Formula & Method & Remark & Bond dissociation energy at 0 K [eV] \\
\hline
vapor-phase elimination of atomic H from RuH2F to give RuHF & r2SCAN-D4//ωB97X-D3(BJ) & not checked against measurements; a species has a lower, rearranged form; a ground state's spin is unsure & 2.47 \\
gas-phase dissociation SiMeEt → SiEt + CH3 & B2GP-PLYP-D3(BJ)//ωB97X-D3(BJ) & not checked against measurements & 3.07 \\
gas-phase dissociation BH2(SMe) → BH2 + SMe & PBE0-D3(BJ)//ωB97X-D3(BJ) & not checked against measurements & 4.72 \\
gas-phase dissociation PO(OMe) → P(OMe) + O & B2GP-PLYP-D3(BJ)//ωB97X-D3(BJ) & not checked against measurements & 7.04 \\